DFT results

| Formula | Symmetry | observed | Functional | Remark | Result |
|---|---|---|---|---|---|
| CoMnO₄H | P2₁2₁2 | - | r2SCAN meta-GGA | - | maximum on-site magnetic moment 2.37 Bohr magnetons; volume magnetization μ_0M 0.00 T; lowest energy among non-FM spin configurations, referenced to FM -23 meV per magnetic atom |
| K₂NaMnP₂ | Ibam | - | DFT (PBE) | - | maximum on-site magnetic moment 2.80 Bohr magnetons; volume magnetization μ_0M 0.00 T; absolute DOS spin polarization at E_F 0.0 %; lowest energy among non-FM spin configurations, referenced to FM -117 meV per magnetic atom |
| Y2Co12Ni5 | C2/m | - | r2SCAN meta-GGA | - | maximum on-site magnetic moment 1.95 Bohr magnetons; volume magnetization μ_0M 1.13 T; absolute DOS spin polarization at E_F 57 %; lowest energy among non-FM spin configurations, referenced to FM 84 meV per magnetic atom |
| Cs₂AgMnCl₆ | Fm3̄m | - | r²SCAN+U+rVV10 | - | maximum on-site magnetic moment 4.16 Bohr magnetons; volume magnetization μ_0M 0.18 T; absolute DOS spin polarization at E_F 100 %; lowest energy among non-FM spin configurations, referenced to FM 69 meV per magnetic atom |
| K₂CrF₅ | P4/mmm | - | r²SCAN+U | - | maximum on-site magnetic moment 2.38 Bohr magnetons; volume magnetization μ_0M 0.00 T; lowest energy among non-FM spin configurations, referenced to FM -15 meV per magnetic atom |
| GdCu4Al | Cmmm | - | r2SCAN meta-GGA | - | maximum on-site magnetic moment 7.12 Bohr magnetons; volume magnetization μ_0M 0.00 T; absolute DOS spin polarization at E_F 0.0 %; lowest energy among non-FM spin configurations, referenced to FM -28 meV per magnetic atom |
| NaFeSn2O6 | Pm | - | r²SCAN+U | - | maximum on-site magnetic moment 3.97 Bohr magnetons; volume magnetization μ_0M 0.00 T; lowest energy among non-FM spin configurations, referenced to FM -78 meV per magnetic atom |
| SrMn₂P₂ | P3̄m1 | - | DFT (PBE) | - | maximum on-site magnetic moment 3.04 Bohr magnetons; volume magnetization μ_0M 0.00 T; absolute DOS spin polarization at E_F 0.0 %; lowest energy among non-FM spin configurations, referenced to FM -134 meV per magnetic atom |
| RbNi₃O₄ | P4/mmm | - | r²SCAN+rVV10 | the magnetic order is undecided | maximum on-site magnetic moment 0.98 Bohr magnetons; volume magnetization μ_0M 0.29 T; lowest energy among non-FM spin configurations, referenced to FM 0.0 meV per magnetic atom |
| MgMn3CoNi3 | P4mm | - | r2SCAN meta-GGA | - | maximum on-site magnetic moment 3.62 Bohr magnetons; volume magnetization μ_0M 1.64 T; absolute DOS spin polarization at E_F 73 %; lowest energy among non-FM spin configurations, referenced to FM 12 meV per magnetic atom |
| Hg₂MnBr₆ | P3̄1m | - | r²SCAN+U+rVV10 | - | maximum on-site magnetic moment 4.57 Bohr magnetons; volume magnetization μ_0M 0.00 T; lowest energy among non-FM spin configurations, referenced to FM -1 meV per magnetic atom |
| MnNiP | Pnma | - | r2SCAN meta-GGA | - | maximum on-site magnetic moment 3.44 Bohr magnetons; volume magnetization μ_0M 0.00 T; absolute DOS spin polarization at E_F 0.0 %; lowest energy among non-FM spin configurations, referenced to FM -63 meV per magnetic atom |
| Sc₄Fe₂Si₃B | Cm | - | r2SCAN meta-GGA | - | maximum on-site magnetic moment 1.91 Bohr magnetons; volume magnetization μ_0M 0.01 T; absolute DOS spin polarization at E_F 3 %; lowest energy among non-FM spin configurations, referenced to FM -53.2 meV per magnetic atom |
| Cu2NiSnO4 | P2/m | - | r²SCAN+U | - | maximum on-site magnetic moment 1.69 Bohr magnetons; volume magnetization μ_0M 0.00 T; lowest energy among non-FM spin configurations, referenced to FM -4 meV per magnetic atom |
| KTcO2F | P4/mmm | - | r²SCAN+rVV10 | - | maximum on-site magnetic moment 1.30 Bohr magnetons; volume magnetization μ_0M 0.00 T; absolute DOS spin polarization at E_F 0.0 %; lowest energy among non-FM spin configurations, referenced to FM -217.5 meV per magnetic atom |
| Fe₆Si₂P | P6̄2m | - | r2SCAN meta-GGA | - | maximum on-site magnetic moment 2.46 Bohr magnetons; volume magnetization μ_0M 1.38 T; absolute DOS spin polarization at E_F 63 %; lowest energy among non-FM spin configurations, referenced to FM 63 meV per magnetic atom |
| KGdSe₂ | R3̄m | - | r2SCAN meta-GGA | - | maximum on-site magnetic moment 6.99 Bohr magnetons; volume magnetization μ_0M 0.00 T; lowest energy among non-FM spin configurations, referenced to FM -2 meV per magnetic atom |
| cubic potassium cobalt fluoride | - | ordered moment = 3.3 μB (perovskite, for Co) | r²SCAN+U | - | maximum on-site magnetic moment 2.63 Bohr magnetons; volume magnetization μ_0M 0.00 T; lowest energy among non-FM spin configurations, referenced to FM -45 meV per magnetic atom |
| ZnCr₂TcO₆ | R3 | - | r²SCAN+U | - | maximum on-site magnetic moment 2.48 Bohr magnetons; volume magnetization μ_0M 0.34 T; lowest energy among non-FM spin configurations, referenced to FM -46 meV per magnetic atom |
| Cs₂PbCrCl₆ | I4/mmm | - | r²SCAN+U+rVV10 | the magnetic order is undecided | maximum on-site magnetic moment 3.45 Bohr magnetons; volume magnetization μ_0M 0.00 T; lowest energy among non-FM spin configurations, referenced to FM -1 meV per magnetic atom |
| Sr2Ni3Te2O12 | C2 | - | r2SCAN meta-GGA | the magnetic order is undecided | maximum on-site magnetic moment 1.58 Bohr magnetons; volume magnetization μ_0M 0.17 T; absolute DOS spin polarization at E_F 18 %; lowest energy among non-FM spin configurations, referenced to FM 2 meV per magnetic atom |
| V₃OF₅ | Pmn2₁ | - | r²SCAN+U | - | maximum on-site magnetic moment 1.99 Bohr magnetons; volume magnetization μ_0M 0.87 T; lowest energy among non-FM spin configurations, referenced to FM 2 meV per magnetic atom |
| Fe₂TcGa | Fm3̄m | - | r2SCAN meta-GGA | - | maximum on-site magnetic moment 2.75 Bohr magnetons; volume magnetization μ_0M 0.00 T; absolute DOS spin polarization at E_F 0.0 %; lowest energy among non-FM spin configurations, referenced to FM -213 meV per magnetic atom |
| RbMnO₂ | P2₁/m | - | r²SCAN+U+rVV10 | - | maximum on-site magnetic moment 3.26 Bohr magnetons; volume magnetization μ_0M 0.00 T; lowest energy among non-FM spin configurations, referenced to FM -52 meV per magnetic atom |